Simulation summary

formula & space group & functional & total magnetic moment per atom [Bohr magnetons per atom] \\
\hline
tetragonal Lu$_{2}$CuO$_{4}$ & I4/mmm, no. 139 & r2SCAN+U & 0.0 \\